{"formula": "gaseous ReO(OMe)⁻", "case": "doublet, anion of: methoxooxorhenium", "xc": "ωB97X-D3(BJ)", "Hirshfeld charge on the Re atom [e]": -0.26, "Hirshfeld charge on the lone O on the central Re [e]": -0.45, "Hirshfeld charge on the methoxo ligand [e]": -0.29, "Hirshfeld spin population on the Re atom": 1.04, "Hirshfeld spin population on the lone O on the central Re": -0.04, "Hirshfeld spin population on the methoxo ligand": -0.01}
{"formula": "interstitial F in amorphous In-Ga-Zn oxide (In:Ga:Zn = 1:1:4)", "case": "at a site where it rests at charge -1 as a fluoride ion, with F bonded to Zn at 2.01 Å, In at 2.40 Å, Zn at 2.49 Å, In at 2.57 Å, Fermi level at the conduction band minimum, against ½F2", "xc": "HISS", "remark": "a learned potential made the glass; not checked against measurements; one site in one model", "formation energy (charge -1) [eV]": -3.36}
{"formula": "oxygen vacancy near the a-HfO2/a-In3GaZn2O8 interface", "case": "2.0 Å deep in a-HfO2 from interface 1, bonded to 2 Hf and 1 Zn, for EF at the valence band edge of a-In3GaZn2O8 and O2 molecules as the reservoir", "xc": "HISS", "remark": "one site in one model; the carrier is trapped on other atoms nearby; not converged with the cell's size; not checked against measurements", "formation energy (charge +1) [eV]": 2.41}
{"formula": "amorphous InZnO_x (In/Zn = 5/1)", "case": "O atom (bonded to 2 In and 1 Zn at 1.91 to 2.10 Å), non-defective cell, melt-quench realization 1", "xc": "DFT-r2SCAN", "remark": "such values missed their lab check; a learned potential made the glass", "quadrupole coupling C_Q of ¹⁷O [MHz]": 4.05, "field-gradient asymmetry η": 0.19}
{"formula": "BN", "sg": "F-43m, #216", "case": "Al_i, net charge +3 e", "xc": "DFT-r2SCAN", "distance from Al to N (the nearest N) [Å]": 1.73, "stretching force constant between Al and N (the nearest N) [eV/Å²]": 24.9, "distance from Al to N (the 2nd to 4th nearest N) [Å]": 1.76, "stretching force constant between Al and N (the 2nd to 4th nearest N) [eV/Å²]": 21.1}
{"formula": "one Zn atom filling a single Mo vacancy 1.1 Å beneath the Si-terminated (112) facet of tetragonal-phase MoSi2", "case": "off-site relaxation of Zn", "xc": "BEEF-vdW on rescaled rev-vdW-DF2 geometries", "remark": "the same calculation in rev-vdW-DF2 missed its lab check on pure metals; metastable, as a structure with a displaced host atom lies lower", "substitution energy (Zn taken from solid Zn, Mo returned to solid Mo) [eV]": 2.78, "segregation energy (from the like site 5.0 Å deep, negative if this site is favored) [eV]": -0.69}
{"formula": "SiGe cluster model GeH(SiH3)2-H undergoing Ge-H oxidation by H2O2 in water", "case": "oxidation by a one-step mechanism, 1 mol dm⁻³ etchant, 3 explicit water molecules added", "xc": "LC-ωPBE-D3(BJ)/SMD//B3LYP-D4", "remark": "this method missed its lab check; the change with temperature is unreliable; B3LYP-D4 and ωB97M-V disagree, so the saddle may be misplaced; ωB97M-V's barriers for Ge and SiGe are far above those from measured etch rates", "log10 of the Eyring rate per bond in s⁻¹ (80 °C, 1 mol/L of etchant)": -16.0}
{"formula": "gas-phase dissociative electron attachment e⁻ + pyrazole → C3H3N2 (SMILES C1=C[N]N=C1) + H⁻", "xc": "ωB97M-V//ωB97X-D3(BJ)", "remark": "not checked against measurements", "thermochemical threshold energy at 0 K [eV]": 3.88}
{"formula": "Al(CH2CHCH2)Cl* dissociation into AlCl* and CH2CHCH2* on the Al/Ni-terminated NiAl(110) surface", "xc": "harmonic transition-state theory on RPBE//rev-vdW-DF2", "remark": "the saddle has no imaginary mode on a rigid slab", "log10 of the forward rate constant in s⁻¹ (200 °C)": 5.6, "log10 of the forward rate constant in s⁻¹ (300 °C)": 6.7, "log10 of the forward rate constant in s⁻¹ (400 °C)": 7.4, "log10 of the backward rate constant in s⁻¹ (300 °C, per site at unit coverages)": 9.5}
{"formula": "diamond cubic Si", "sg": "Fd-3m", "case": "Sn on Si's site next to interstitial H, charge 0, spin 1/2, about C3v symmetry, nucleus: Si with 1 H at 1.56 Å, 3 Si at 2.34 to 2.35 Å and 1 Sn at 2.83 Å, 2.83 Å from the atom with the most spin", "xc": "DFT-HSE06", "remark": "this charge is never the stable one; sensitive to the k-mesh; the isotropic part lacks core polarization", "principal ²⁹Si hyperfine value (smallest in size) [MHz]": 2.92, "principal ²⁹Si hyperfine value (middle in size) [MHz]": 2.92, "principal ²⁹Si hyperfine value (largest in size) [MHz]": 7.22}
{"formula": "germanium (100) surface, 2×1 dimer reconstruction, with one hydrogen atom on each dimer atom", "case": "(dimethylamino)trimethylsilane adsorbed, surface cell area 1.28 nm²", "xc": "transition-state theory on optB88-vdW//r2SCAN+rVV10", "remark": "not checked against measurements", "log10 of the rate constant of molecular desorption in s⁻¹ (150 °C)": 10.8, "log10 of the rate constant of molecular desorption in s⁻¹ (250 °C)": 12.0, "log10 of the rate constant of molecular desorption in s⁻¹ (350 °C)": 12.8}
{"formula": "amorphous In-Ga-Zn oxide (In:Ga:Zn = 5:1:6)", "case": "In atom (neighbours O at 2.03, 2.04, 2.14, 2.26 and 2.33 Å; nearest metal Zn at 2.93 Å; 2.46 Å from the defect) at an O vacancy holding one H (charge 0; as H on metal; the missing O was bonded to 3 In and 1 Zn; nearest metals Zn at 1.9 Å, In at 2.5 Å, Zn at 2.6 Å, In at 2.6 Å and In at 2.8 Å)", "xc": "LAK on r2SCAN geometries", "remark": "a learned potential made the glass; the structure isn't a minimum in HSE06; it may ionize in a larger cell; this form is never the stable one in HSE06", "net s spin on the atom (in its PAW sphere) [electrons]": 0.007, "net p spin on the atom (in its PAW sphere) [electrons]": 0.003, "net d spin on the atom (in its PAW sphere) [electrons]": 0.000}
{"formula": "clean TiN(100)", "case": "reaction [C4H10O3P]* + Ru(PhEt)(Et-chd) → [C4H10O3P]Ru(PhEt)* + Et-chd (Ru(PhEt)(Et-chd) = (1-ethyl-1,4-cyclohexadiene)(ethylbenzene)ruthenium) at a full inhibitor layer of butylphosphonic acid (bound by BuPO3H2 → PC4H10O3* + ½ H2; 5.6 per nm²), 1.78 nm² supercell, gas pressure 10 Pa", "xc": "transition-state theory on optB88-vdW//r2SCAN+rVV10", "remark": "not checked against measurements; from a constrained structure, not a true saddle; with estimated vibrations", "log10 of the reaction probability per collision (250 °C)": -85.4}
{"formula": "the gas-phase dissociative ionization e⁻ + ZnMe(NMe2) → ZnMe⁺ + NMe2 + 2 e⁻", "xc": "PBE0-D3(BJ)//ωB97X-D3(BJ)", "remark": "not checked against measurements", "thermochemical threshold energy at 0 K [eV]": 10.10}
{"formula": "amorphous HfO2 surface with an OH density of 6.7 nm⁻²", "case": "H2O adsorbed on a full inhibitor layer of pyrrole (bound by pyrrole + OH* → C4H4N* + H2O; 3.3 per nm²), surface cell area 1.19 nm²", "xc": "transition-state theory on HSE06-D3(BJ)//r2SCAN+rVV10", "remark": "r2SCAN+rVV10 missed its lab check on layers' densities and losses; one patch of a glass that a learned potential made", "Arrhenius activation energy of molecular desorption (250 °C) [eV]": 0.88, "log10 of the rate constant of molecular desorption in s⁻¹ (150 °C)": 5.9, "log10 of the rate constant of molecular desorption in s⁻¹ (250 °C)": 7.9, "log10 of the rate constant of molecular desorption in s⁻¹ (350 °C)": 9.3, "log10 of the rate constant of molecular desorption in s⁻¹ (450 °C)": 10.2}
{"formula": "L12 Al3Sc", "case": "Al_Sc", "xc": "DFT-PBEsol", "remark": "not checked against measurements", "relaxation volume [Å³]": 0.8, "slope of the formation energy with tensile biaxial strain in the (001) plane [meV/%]": -7, "slope of the formation energy with tensile strain under uniaxial stress along [100] [meV/%]": -3}
{"formula": "a-In–Ga–Zn–O with cation ratio In:Ga:Zn = 1:3:6", "case": "O atom (bonded to 1 Ga and 2 Zn; 2.60 Å from the defect) at interstitial H (charge -1; as H on metal; nearest metals Ga at 1.6 Å, Zn at 1.9 Å, Zn at 2.6 Å, Ga at 2.7 Å and Ga at 3.1 Å)", "xc": "DFT-r2SCAN", "remark": "not checked against measurements; a learned potential made the glass; usually not the lowest form at this charge; without the cell's charged background, about 0.2 eV higher per unit of positive charge; with the core hole its sign may differ", "initial-state O 1s binding-energy shift (relative to its element's mean in the defect-free film) [eV]": -0.16, "initial-state O 1s binding-energy shift (relative to the same atom without the defect) [eV]": -0.08}
{"formula": "Cu (111), bare", "case": "reaction Hf(NEtMe)4 → C12H31HfN4* + H* (by C-H scission; Hf(NEtMe)4 = tetrakis(ethylmethylamido)hafnium) at a full inhibitor layer of acetic acid (bound by AcOH → C2H3O2* + ½ H2; 6.7 per nm²), less one molecule per cell,, surface cell area 1.48 nm²", "xc": "optB88-vdW//r2SCAN+rVV10", "remark": "not checked against measurements; an unconfirmed saddle; the inhibitors move aside, over an unknown barrier", "transition-state energy (relative to the separated reactants) [eV]": 0.53, "activation barrier (from the adsorbed state) [eV]": 1.51, "shift of the transition-state energy by the inhibitor (inhibited less uninhibited surface, each at its best site) [eV]": 1.45}
{"formula": "oxygen vacancy in amorphous In–Ga–O (In:Ga = 1:5)", "case": "180-atom supercell, sample 6", "xc": "HISS + transition-state theory with r2SCAN prefactors", "remark": "a learned potential made the glass; not checked against measurements; corrected for the glass's own relaxation", "log10 of the defect's diffusivity in cm²/s (charge +2, at 100 °C)": -27.1, "log10 of the defect's diffusivity in cm²/s (charge +2, at 200 °C)": -21.6, "log10 of the defect's diffusivity in cm²/s (charge +2, at 300 °C)": -18.0, "log10 of the defect's diffusivity in cm²/s (charge +2, at 400 °C)": -15.5}
{"formula": "CH3C(C)CCH2(ads) → CH3CC(ads) + CH2C(ads) on Ru(0001)", "xc": "harmonic transition-state theory on RPBE//rev-vdW-DF2", "log10 of the forward rate constant in s⁻¹ (200 °C)": 4.2, "log10 of the forward rate constant in s⁻¹ (300 °C)": 5.8, "log10 of the forward rate constant in s⁻¹ (400 °C)": 7.0, "log10 of the backward rate constant in s⁻¹ (300 °C, per site at unit coverages)": 2.7}
{"formula": "a-In–Ga–Zn–O with cation ratio In:Ga:Zn = 2:1:3", "case": "O atom (bonded to 2 In and 1 Ga; 2.61 Å from the defect) at interstitial H (charge -1; as H on metal; nearest metals Ga at 1.6 Å, Ga at 2.0 Å, Zn at 2.6 Å, Zn at 3.1 Å and In at 3.3 Å)", "xc": "LAK on r2SCAN geometries", "remark": "such values missed their lab check; a learned potential made the glass; usually not the lowest form at this charge", "quadrupole coupling C_Q of ¹⁷O [MHz]": 4.42}
{"formula": "otherwise H-covered Si(001)-2×1", "case": "reaction SiH2Cl2(g) → SiH2Cl* + Cl* (dissociative adsorption; SiH2Cl goes to the Ge atom and Cl to the Si atom) at the two atoms of one dimer (bare Si and bare Ge), 2.36 nm² cell", "xc": "transition-state theory on RPBE//r2SCAN+rVV10", "remark": "r2SCAN+rVV10 missed its lab check on barriers", "log10 of the rate of crossing the barrier in s⁻¹ (from the gas at 1 Torr, per free site, 400 °C)": -1.8, "log10 of the rate of crossing the barrier in s⁻¹ (from the gas at 1 Torr, per free site, 600 °C)": -1.1, "log10 of the rate of crossing the barrier in s⁻¹ (from the gas at 1 Torr, per free site, 800 °C)": -0.6, "log10 of the rate of crossing the barrier in s⁻¹ (from the gas at 1 Torr, per free site, 1000 °C)": -0.2}
{"formula": "Zn-Ta co-doped h-BN-like GaN (33.3% Zn, 16.7% Ta of cation sites), constrained to be planar", "case": "cell and ions relaxed to zero stress, single Ga24Zn16Ta8N48 SQS cell", "xc": "r2SCAN+rVV10", "mean Bader charge of Ga [e]": 1.69, "mean Bader charge of Ta [e]": 2.55, "mean Bader charge of Zn [e]": 1.13, "mean Bader charge of N [e]": -1.65}
{"formula": "isolated system of one neutral lithium atom and one neutral iridium atom", "case": "spin treatment: unrestricted, state: lowest found", "xc": "scalar-relativistic r2SCAN", "expectation value of S² (0.9 Å apart)": 0.00, "expectation value of S² (1 Å apart)": 0.00, "expectation value of S² (1.1 Å apart)": 0.00, "expectation value of S² (1.2 Å apart)": 0.00, "expectation value of S² (1.3 Å apart)": 2.03, "expectation value of S² (1.4 Å apart)": 2.03}
{"formula": "4H-SiC", "sg": "P6_3mc, #186", "case": "W_Si, 4H polytype, charge +1, spin 1/2, on the quasi-cubic site of Si, about Cs symmetry, nucleus: C with 3 Si at 1.89 to 1.91 Å and 1 W at 2.01 Å, 2.01 Å from the atom with the most spin", "xc": "DFT-HSE06", "isotropic ¹³C hyperfine coupling a [MHz]": -16.3, "axial ¹³C hyperfine coupling b (A∥ = a + 2b) [MHz]": 1.82, "net spin on the atom (in its Voronoi cell) [electrons]": 0.026, "net s spin on the atom (in its PAW sphere) [electrons]": -0.002, "net p spin on the atom (in its PAW sphere) [electrons]": -0.007}
{"formula": "Al on Pt's site in a stack of amorphous HfO2 between Pt(111) electrodes", "case": "outermost electrode layer at interface 1, site coordinated by 1 O + 9 Pt, 9.9×10¹³ cm⁻²", "xc": "DFT-PBEsol", "remark": "one site in one model; only its sign was checked against measurements", "shift of the electron barrier (positive if the effective work function rises) [eV]": -0.04}
{"formula": "the reaction Al(CH3CH(CH2)CH3)3F* → Al(CH3CH(CH2)CH3)2F* + CH3CH(CH2)CH3* on Al-terminated RuAl(100)", "xc": "r2SCAN+rVV10//rev-vdW-DF2", "remark": "this method puts whole depositions too far uphill", "reaction energy (each species adsorbed separately) [eV]": -0.29}
{"formula": "aqueous-phase Ge–Si bond scission by HF2⁻ in the Ge(OSiH3)3-SiH3 model cluster for SiGe under native oxide", "case": "with 3 extra explicit water molecules and 1 M etchant, via an associative route", "xc": "LC-ωPBE-D3(BJ)/SMD//B3LYP-D4", "remark": "this method missed its lab check; B3LYP-D4 and ωB97M-V disagree, so the saddle may be misplaced; ωB97M-V's barriers for Ge and SiGe are far above those from measured etch rates", "Gibbs energy barrier at 25 °C (largest rise from the reactants or any minimum reached first) [kJ/mol]": 185.2, "log10 of the Eyring rate per bond in s⁻¹ (25 °C, 1 mol/L of etchant)": -19.7}
{"formula": "ZrO2:Sc (Pca2₁, 18.8% cation-site substitution, 4.69% of O sites vacant for charge balance)", "case": "unstressed, one Zr26Sc6O61 SQS, +P to −P along the lowest unconstrained path located, 32 f.u. switched", "xc": "HSE06 on r2SCAN+rVV10 geometries", "remark": "a more distorted form of the stress-free polar phase is lower", "calculated band gap (at the transition state) [eV]": 4.96}
{"formula": "short-circuited MoN(0001)/Pca2_1-Hf0.5Zr0.5O2(111)/MoN(0001) heterostructure with each electrode terminated by its Mo plane", "case": "6 cation layers thick, ordered alloy, NiAs-type MoN strained to match the film, abrupt interfaces, single domain, polarization relative to cubic fluorite", "xc": "PBEsol on r2SCAN+rVV10 geometries", "remark": "the same calculation in HSE06 missed its lab check; the electrode is strained by up to 5.4%", "electron barrier (interface that the polarization points away from) [eV]": 1.20, "electron barrier (interface that the polarization points toward) [eV]": 0.97, "hole barrier (interface that the polarization points away from) [eV]": 2.81, "hole barrier (interface that the polarization points toward) [eV]": 3.05}
{"formula": "indium gallium zinc oxide InGaZnO4", "sg": "P2/m, #10", "case": "Mg_Zn, net charge 0, row-wise ordering of Ga and Zn atoms", "xc": "DFT-r2SCAN", "remark": "such values missed their lab check", "initial-state O 1s binding-energy shift from the perfect crystal (mean over 4 atoms 2.0 Å from the defect's centre) [eV]": -0.26, "initial-state O 1s binding-energy shift from the perfect crystal (one atom 2.2 Å from the defect's centre) [eV]": 0.07}
{"formula": "wurtzite GaN (0001) slab model (space group P63mc, 6 cation layers, no substrate)", "case": "2×2 in-plane supercell, A = 35 Å², 3 OH⁻ added to the positive termination and an equal number of H⁺ to the negative one", "xc": "r2SCAN+rVV10", "remark": "not checked against measurements", "spacing between cation layers 1 and 2 (counted from the polarization's positive face) [Å]": 2.590, "spacing between cation layers 2 and 3 (counted from the polarization's positive face) [Å]": 2.592, "spacing between cation layers 3 and 4 (counted from the polarization's positive face) [Å]": 2.592, "spacing between cation layers 4 and 5 (counted from the polarization's positive face) [Å]": 2.594, "spacing between cation layers 5 and 6 (counted from the polarization's positive face) [Å]": 2.599}